DFT results

1. N1 Zr1 (Fm3̄m), pure shear stress on the (001) plane in the [110] direction: r²SCAN shear-induced dilatation at 21% shear strain 0.1 %, shear-induced dilatation at 24.5% shear strain 0.4 %, shear-induced dilatation at 28% shear strain 0.8 %, shear-induced dilatation at 31.5% shear strain 1.6 %, shear-induced dilatation at 35% shear strain 2.7 %
2. N1 Ti1 (Fm3̄m), under equibiaxial tensile strain in the (111) plane, relaxed along the normal: r²SCAN dilatation (V − V_0)/V_0 at ε_biaxial = 0.8% 1.1 %, dilatation (V − V_0)/V_0 at ε_biaxial = 2% 2.7 %, dilatation (V − V_0)/V_0 at ε_biaxial = 4% 5.5 %, dilatation (V − V_0)/V_0 at ε_biaxial = 6% 8.2 %, dilatation (V − V_0)/V_0 at ε_biaxial = 8% 11.1 %
3. Ru (P63/mmc), in tension along [2-1-10], other stresses relaxed: r²SCAN ΔV/V_0 at 13.8% tensile strain 5.8 %, ΔV/V_0 at 15% tensile strain 5.9 %
4. Al1 N1 (P6₃mc), periodically ordered alloy containing 1 As_N per 8 N lattice sites, wurtzite-type, uncharged Al₈N₇As cell in space group P3m1, [0001] tensile loading with all other stresses relaxed to zero: r²SCAN ΔV/V_0 at 1% tensile strain 0.6 %, ΔV/V_0 at 2.5% tensile strain 1.6 %, ΔV/V_0 at 5% tensile strain 3.3 %, ΔV/V_0 at 7.5% tensile strain 5.0 %, ΔV/V_0 at 8.8% tensile strain 6.0 %, ΔV/V_0 at 10% tensile strain 6.9 %
5. Ga1 N1 (P6₃mc), periodically ordered alloy containing 1 In_Ga per 6 Ga lattice sites, wurtzite-type, uncharged Ga₅InN₆ cell in space group P31m, [0001] tensile loading with all other stresses relaxed to zero: r²SCAN ΔV/V_0 at 1% tensile strain 0.6 %, ΔV/V_0 at 2.5% tensile strain 1.5 %, ΔV/V_0 at 5% tensile strain 3.2 %, ΔV/V_0 at 7.5% tensile strain 5.0 %, ΔV/V_0 at 10% tensile strain 6.9 %, ΔV/V_0 at 12.5% tensile strain 9.2 %
6. Li1 O3 Ta1 (R3c), LiNbO₃-type crystal, [0001] compressive loading, cell otherwise free to relax: r²SCAN (remark: past the first instability in r2SCAN) dilatation ΔV/V_0 at an applied compressive strain of 14% -5.9 %, dilatation ΔV/V_0 at an applied compressive strain of 16% -7.0 %, dilatation ΔV/V_0 at an applied compressive strain of 18% -8.2 %, dilatation ΔV/V_0 at an applied compressive strain of 20% -9.7 %, dilatation ΔV/V_0 at an applied compressive strain of 22% -11.8 %, dilatation ΔV/V_0 at an applied compressive strain of 24% -14.4 %
7. C (Fd3̄m), compressed along the [111] axis, cell otherwise free to relax: r²SCAN dilatation ΔV/V_0 at an applied compressive strain of 29% -15.7 %, dilatation ΔV/V_0 at an applied compressive strain of 30% -12.7 %
8. C1 Si1 (F4̄3m), pure shear stress on the (111) plane in the [1̄1̄2] direction: r²SCAN shear-induced dilatation at 21% shear strain 0.0 %, shear-induced dilatation at 24.5% shear strain 0.1 %, shear-induced dilatation at 28% shear strain 0.4 %, shear-induced dilatation at 30.4% shear strain 0.7 %, shear-induced dilatation at 31.5% shear strain 0.8 %, shear-induced dilatation at 32.4% shear strain 1.1 %
9. Si (Fd3̄m), periodically ordered alloy containing 1 Ti_Si per 16 Si lattice sites, Si₁₅Ti (F4̄3m), uncharged cell, pure shear stress on (111) along [112̄], other stresses zero: r²SCAN shear-induced dilatation at 1.4% shear strain 0.0 %, shear-induced dilatation at 3.5% shear strain 0.0 %, shear-induced dilatation at 7% shear strain -0.2 %, shear-induced dilatation at 10.5% shear strain -0.4 %, shear-induced dilatation at 14% shear strain -0.7 %, shear-induced dilatation at 17.5% shear strain -1.1 %
10. MoSi2 (I4/mmm), C11b structure, under a constant hydrostatic pressure of 8 GPa, in shear on (110) along [1-11], other stresses relaxed, stress and strain counted from the hydrostatic state: r²SCAN shear-induced dilatation at 1.4% shear strain 0.0 %, shear-induced dilatation at 3.5% shear strain 0.1 %, shear-induced dilatation at 7% shear strain 0.3 %, shear-induced dilatation at 10.5% shear strain 0.6 %, shear-induced dilatation at 14% shear strain 1.0 %, shear-induced dilatation at 17.5% shear strain 1.6 %
11. Cu (Fm-3m), under a constant hydrostatic pressure of 4 GPa, in shear on (111) along [11-2], other stresses relaxed, stress and strain counted from the hydrostatic state: r²SCAN shear-induced dilatation at 1.4% shear strain 0.0 %, shear-induced dilatation at 3.5% shear strain 0.0 %, shear-induced dilatation at 7% shear strain 0.1 %, shear-induced dilatation at 10.5% shear strain 0.2 %, shear-induced dilatation at 12.2% shear strain 0.2 %, shear-induced dilatation at 14% shear strain 0.3 %
12. Li1 Nb1 O3 (R3c), LiNbO₃ structure, sheared on the (0001) plane in the [1̄100] direction, all other stresses zero: r²SCAN shear-induced dilatation at 18.9% shear strain 4.7 %, shear-induced dilatation at 21% shear strain 6.4 %, shear-induced dilatation at 24.5% shear strain 9.4 %